Simulation summary

wurtzite GaN, Li substitutional on Ga next to a Fe substitutional on Ga, charge +1, spin 3, about Cs symmetry, nucleus: Ga with 4 N at 1.93 to 1.96 Å, 3.2 Å from the atom with the most spin, mean of 2 alike, the lower in isotropic coupling's size of 2 such / r2SCAN on HSE06 geometries (remark: may be spin-contaminated; the isotropic part lacks core polarization; in a test radical the isotropic part was over 25% off the all-electron value) / A_iso(⁶⁹Ga): -10.6 MHz / dipolar hyperfine coupling T(⁶⁹Ga) (A∥ = A_iso + 2T): 1.01 MHz
zincblende GaP [F-43m, no. 216], Te substitutional on P next to a Si substitutional on Ga, charge +1, spin 1/2, about C3v symmetry, nucleus: Ga with 4 P at 2.35 to 2.39 Å, 3.93 Å from the atom with the most spin, mean of 6 alike / HSE06 hybrid DFT (remark: this charge is never the stable one; the isotropic part lacks core polarization) / A_iso(⁶⁹Ga): 51.5 MHz / dipolar hyperfine coupling T(⁶⁹Ga) (A∥ = A_iso + 2T): 4.06 MHz
zincblende GaAs [F-43m, no. 216], W substitutional on Ga, charge 0, spin 1/2, about D2d symmetry, nucleus: Ga with 4 As at 2.45 to 2.46 Å, 8.02 Å from the atom with the most spin, mean of 4 alike / DD-PBE0 on HSE06 geometries (remark: the ground state is unsure; the isotropic part lacks core polarization) / A_iso(⁶⁹Ga): 7.47 MHz / dipolar hyperfine coupling T(⁶⁹Ga) (A∥ = A_iso + 2T): 0.48 MHz
β-Ga2O3 [C2/m], Ca on Ga's site next to Si on Ga's site, charge +1, spin 1/2, on the Ga site with 4 O at a mean 1.84 Å and the Ga site with 6 O at a mean 2.00 Å, about C1 symmetry, nucleus: Ga with 6 O at 1.93 to 2.06 Å, 2.06 Å from the atom with the most spin / HSE06 hybrid DFT (remark: the isotropic part lacks core polarization) / A_iso(⁶⁹Ga): -46.2 MHz / dipolar hyperfine coupling T(⁶⁹Ga) (A∥ = A_iso + 2T): -0.64 MHz